DFT results

1. Re4S3Se3Te2 (Pm): PBE+D3(BJ) electronic density of states near the Fermi level (within about 0.4 eV) 0.313 states/eV per atom
2. Hf2ZrTiSe8 (P-3m1), (0001)-plane biaxial strain: -1.2%: optB88-vdW electronic density of states near the Fermi level (within about 0.4 eV) 0.192 states/eV per atom, elastic strain energy 3.097 meV per atom, half-trace of the in-plane stress tensor (compression negative) -1.626 GPa
3. HfTa3O8 (Cmmm): PBE (remark: doubtful) electronic density of states near the Fermi level (within about 0.4 eV) 0.809 states/eV per atom
4. TaNbN2 (Amm2), ε_[100] = +1%, uniaxial: PBEsol electronic density of states near the Fermi level (within about 0.4 eV) 0.180 states/eV per atom
5. Co2RhNiP2 (P-62m), ε_[0001] = -1%, uniaxial: PBE (remark: doubtful) electronic density of states near the Fermi level (within about 0.4 eV) 0.797 states/eV per atom, spin polarization around the Fermi energy -39.14 %
6. ScCoSi (Pnma), ε_[100] = -2.25%, uniaxial: PW91 (remark: doubtful: the average over energy may be far from the value at the Fermi level itself, and can even change the other way) electronic density of states near the Fermi level (within about 0.4 eV) 0.530 states/eV per atom
7. Ta4WVC6 (P3m1), (0001)-plane biaxial strain: -2.4%: rev-vdW-DF2 electronic density of states near the Fermi level (within about 0.4 eV) 0.364 states/eV per atom, elastic strain energy 22.62 meV per atom, half-trace of the in-plane stress tensor (compression negative) -16.36 GPa
8. Co7NiSi8 (R3), (0001)-plane biaxial strain: +0.75%: PBEsol electronic density of states near the Fermi level (within about 0.4 eV) 0.309 states/eV per atom, elastic strain energy 1.618 meV per atom, half-trace of the in-plane stress tensor (compression negative) 3.264 GPa
9. PtHgIn (R3m): LAK electronic density of states near the Fermi level (within about 0.4 eV) 0.382 states/eV per atom
10. NbW3S8 (Pmm2): GFN1-xTB (tight binding) electronic density of states near the Fermi level (within about 0.4 eV) 0.310 states/eV per atom
11. NbTi3Si8 (Pmm2), ε_[100] = -2%, uniaxial: PBE (remark: doubtful: the average over energy may be far from the value at the Fermi level itself, and can even change the other way) electronic density of states near the Fermi level (within about 0.4 eV) 0.322 states/eV per atom
12. YMn3Nb3Ge6 (P6mm), (0001)-plane biaxial strain: -0.8%: r²SCAN electronic density of states near the Fermi level (within about 0.4 eV) 0.466 states/eV per atom, spin polarization around the Fermi energy 3.32 %, maximum site-projected spin moment 2.527 μB
13. Sn6S (P-31c): LDA (remark: doubtful) electronic density of states near the Fermi level (within about 0.4 eV) 0.503 states/eV per atom
14. In3Cu5O4 (Cm), -3% equibiaxial strain in (010), other strain components zero: LDA (remark: doubtful: the average over energy may be far from the value at the Fermi level itself, and can even change the other way) electronic density of states near the Fermi level (within about 0.4 eV) 0.178 states/eV per atom
15. TiPt3S6Se2 (P3m1), (0001)-plane biaxial strain: -2.4%: PBE+D3(BJ) electronic density of states near the Fermi level (within about 0.4 eV) 0.213 states/eV per atom, elastic strain energy 12.24 meV per atom, half-trace of the in-plane stress tensor (compression negative) -4.306 GPa
16. Fe4SnGe7 (Amm2), (100)-plane biaxial strain: +1%: PBEsol electronic density of states near the Fermi level (within about 0.4 eV) 0.539 states/eV per atom, spin polarization around the Fermi energy -26.34 %, maximum site-projected spin moment 1.285 μB, elastic strain energy 2.305 meV per atom, half-trace of the in-plane stress tensor (compression negative) 2.819 GPa
17. Fe2CoPt (Amm2): AM05 electronic density of states near the Fermi level (within about 0.4 eV) 1.050 states/eV per atom, spin polarization around the Fermi energy -52.07 %, maximum site-projected spin moment 2.791 μB
18. orthorhombic TiNiSi (Pnma), at 6 GPa: SCAN electronic density of states near the Fermi level (within about 0.4 eV) 0.459 states/eV per atom
19. NbSiC2 (P3m1), +1.6% biaxial strain in the (0001) plane: PBE electronic density of states near the Fermi level (within about 0.4 eV) 0.353 states/eV per atom, elastic strain energy 7.041 meV per atom, half-trace of the in-plane stress tensor (compression negative) 5.706 GPa
20. WS3 (P6/mmm): PBE electronic density of states near the Fermi level (within about 0.4 eV) 0.511 states/eV per atom
21. Ti5Ge3 (P6_3/mcm), uniaxial ε_[1-100] = -3%, ε⊥ = 0: PBEsol electronic density of states near the Fermi level (within about 0.4 eV) 0.723 states/eV per atom, elastic strain energy 12.76 meV per atom, uniaxial stress (+ tensile, − compressive) -8.993 GPa
22. SnSi5C3Ge3 (P3m1): GFN1-xTB (tight binding) electronic density of states near the Fermi level (within about 0.4 eV) 0.105 states/eV per atom
23. V4AlC3 MAX phase (P6_3/mmc): PBE electronic density of states near the Fermi level (within about 0.4 eV) 0.411 states/eV per atom
24. B2 MnZn (Pm-3m), (001)-plane biaxial strain: +0.8%: optB88-vdW electronic density of states near the Fermi level (within about 0.4 eV) 0.681 states/eV per atom, maximum site-projected spin moment 3.276 μB [experiment: unstrained Mn0.50Zn0.50 (alloy, β1, CsCl type, Pm-3m): ordered moment = 3.4 μB (for Mn, canted, total Mn moment, neutron diffraction)]